DFT results

DFT-PBEsol gives Ag₂CdPt (space group P4mm, no. 99) a lowest Γ-point phonon frequency excluding acoustic modes (imaginary reported as negative) of 77.70 cm-1, a phonon-limited in-plane resistivity ρ_ab at room temperature of 3.793 micro-ohm cm, a phonon-limited electrical resistivity ρ_c at room temperature of 3.361 micro-ohm cm, a dimensionless electron–phonon coupling λ_el-ph of 0.157 and an electron mean free path λ (300 K) of 30.60 nm. PBEsol+DMFT predicts that ordered Ta₀.₅Nb₀.₅Mo (space group Fm3̄m, no. 225) has a maximum PM-phase persistent d-shell moment of 0.069 Bohr magnetons, a max. d-shell μ_inst of 1.742 Bohr magnetons and a quasiparticle mass enhancement 1/Z of 1.077. r2SCAN+rVV10 gives TiSTe (space group C2/m, no. 12) a mean first-shell distance ⟨R⟩ for the Ti site of 2.423 Å. DFT-PBEsol gives AuFe (space group P4/nmm, no. 129) (remark: without LO-TO splitting) a highest-frequency Γ mode without LO–TO splitting of 244 cm-1. DFT (LDA) gives ScRbS₂ (space group P6₃/mmc, no. 194) a lowest Γ-point phonon frequency excluding acoustic modes (imaginary reported as negative) of 63.09 cm-1. PBEsol on HSE06 bands + SOC predicts that InPtZrLi (space group F4̄3m, no. 216) (+2% biaxial strain in the (001) plane) has a mean mobility of electrons over crystal directions at room temperature of 33.70 cm² V⁻¹ s⁻¹, an average in-plane electron mobility at room temperature (strain plane) of 34.18 cm² V⁻¹ s⁻¹, a μ_n (300 K, normal to strain plane) of 32.75 cm² V⁻¹ s⁻¹, a hole mobility μ_h at room temperature (averaged over directions) of 38.72 cm² V⁻¹ s⁻¹, a mean in-plane hole mobility at room temperature (plane of strain) of 35.12 cm² V⁻¹ s⁻¹ and a hole mobility perpendicular to the strained plane at room temperature of 45.94 cm² V⁻¹ s⁻¹. r2SCAN+D3(BJ) predicts that cubic YOH (space group F-43m) has a mean electronic dielectric constant ε_∞ of 4.394, a polarization-averaged long-wavelength refractive index of 2.096 and a Δn (n_e − n_o) of 0.000. DFT-PBEsol predicts that Rh₃Cu₂LiS₆ (space group R3̄, no. 148) (remark: doubtful: the gap is so narrow that the bands may be inverted) has an average electron effective mass of 0.24 mₑ.